First-principles data

When trigonal BiCoO6Pd [P-31c] is calculated with r²SCAN+U, the electrons per atom (filled shells, Bi 6s) is 1.2, the band centre from the Fermi level (filled shells, Bi 6s) is -9.40 eV, the electrons per atom (filled shells, Bi 6p) is 1.1, the band centre from the Fermi level (filled shells, Bi 6p) is -4.86 eV, the electrons per atom (filled shells, Co 3d) is 7.1 and the band centre from the Fermi level (filled shells, Co 3d) is -2.39 eV.

When tetragonal Bi2IO4Y [P4/mmm] is calculated with r²SCAN, the electrons per atom (filled shells, Y 4d) is 1.1, the band centre from the valence band top (filled shells, Y 4d) is -3.30 eV, the electrons per atom (filled shells, Bi 6s) is 1.7, the band centre from the valence band top (filled shells, Bi 6s) is -8.68 eV, the electrons per atom (filled shells, Bi 6p) is 1.5 and the band centre from the valence band top (filled shells, Bi 6p) is -3.75 eV.

We ran r²SCAN+rVV10 on triclinic C24H16Cl4I2N4O4Ru2 [P-1] and found that its electrons per atom (filled shells, C 2p) is 2.6, its band centre from the valence band top (filled shells, C 2p) is -5.43 eV, its electrons per atom (filled shells, O 2p) is 4.4, its band centre from the valence band top (filled shells, O 2p) is -6.38 eV, its electrons per atom (filled shells, I 5p) is 5.0 and its band centre from the valence band top (filled shells, I 5p) is -1.44 eV.

We ran r²SCAN on Sc2Zn3Ga2 [C2/m] and found that its electrons per atom (filled shells, Ga 4p) is 3.1 and its band centre from the Fermi level (filled shells, Ga 4p) is -2.91 eV.